## AuPb2 (space group I4/mcm), r2SCAN structure
PBEsol + Boltzmann transport with a constant relaxation time results
remark: the same calculation in r2SCAN missed its lab check on Hall coefficients for a constant mean free path
ordinary low-field Hall coefficient R$_{H}$ for B ∥ a at 295 K (negative for electrons): -1.55 ×10⁻¹⁰ m³/C
ordinary Hall coefficient R$_{0}$ in the low-field limit (T = 295 K, H ∥ c, negative for electrons): 1.53 ×10⁻¹⁰ m³/C
ordinary R$_{H}$ at 295 K (low-field limit, directional average, negative if electron-like): -0.521 ×10⁻¹⁰ m³/C